Computed values

| Compound | Symmetry | Theory | Electron effective mass m* [m_e] |
|---|---|---|---|
| Bi3ClO4 | P4/mmm | r²SCAN | 0.32 |
| C12H16FeN2O8 | C2/m | r²SCAN+rVV10 | 2.90 |